Q: What does r2SCAN+SOC give for scandium iron silicide (ScFe2Si2) (I4/mmm, #139)?
A: The orbital moments (spins along c, Sc) is 0.006 μB, the orbital moments (spins along c, Fe) is 0.059 μB, the orbital moments (spins along a, Sc) is 0.013 μB and the orbital moments (spins along a, Fe) is 0.056 μB.